Simulation summary

According to SevenNet-0 (machine-learned potential), Al₂IrRh (P4/mmm) (remark: without LO-TO splitting) has a top zone-centre optical mode of 390 cm⁻¹.
According to DFT-PBE, wurtzite MgS (P63mc) (-1.6% biaxial strain in the (0001) plane) has an E_strained − E_unstrained of 3.716 meV/atom and a ⟨σ∥⟩ (tension positive) of -1.527 GPa.